Computed values

With PBEsol, we obtain for Sn3Cd3STe5 (Cm) a ⟨d⟩ from the Cd site to its 6 NNs of 3.016 Å.

With HSE06, we obtain for CdPb4Te5 (C2/m) a ⟨d⟩ from the Cd site to its 6 NNs of 3.094 Å.

Calculations on Cd2SnSTe2 (C2/m) with r²SCAN yield a ⟨d⟩ from the Cd site to its 6 NNs of 2.982 Å.

Calculations on Sn3Cd3Se4Te2 (C2/m) with r²SCAN yield a ⟨d⟩ from the Cd site to its 6 NNs of 2.993 Å.